DFT results

otherwise H-covered Si(001)-2×1, band of the symmetric Si-H stretch of SiH3 bonded to Ge (one mode per cell) at the reacting site after the step Si2H6(g) → SiH3* + SiH3* (at the two atoms of one dimer (bare Si and bare Ge)), 2.4 nm² cell by r²SCAN+rVV10 (remark: the product may have lower forms) -> mean length of the stretching bonds 1.484 Å, Cartesian force constant between the bond's two atoms (along the bond) 16.7 eV/Å²
a-SiO₂ terminated by OH at an areal density of 4.1 nm⁻², band of the antisymmetric C-H stretch of CH3 bonded to C (2 modes per cell) at the reacting site after the step O-H* + Si(nPr)(OMe)3 → O-Si(nPr)(OMe)2* + MeOH, 1.5 nm² supercell by r²SCAN+rVV10 (remark: one small patch, and a learned potential made the glass; the product may have lower forms) -> mean length of the stretching bonds 1.093 Å, Cartesian force constant between the bond's two atoms (along the bond) 29.7 eV/Å²
β-phase Si₃N₄ (0001) surface with areal densities of 6.0 NH₂/nm² and 6.0 NH/nm², band of the Mo-N stretch of N bonded to Mo and Si (mixed with the twist of NH2 bonded to two Si; one mode per cell) at the reacting site before the step N-MoCl4* + NH3 → N-MoCl3(NH2)* + HCl (earlier: MoCl5 binds at N-H and loses Cl as HCl; one surface proton had also moved), 1.5 nm² supercell by GGA-PBEsol -> mean length of the stretching bonds 1.731 Å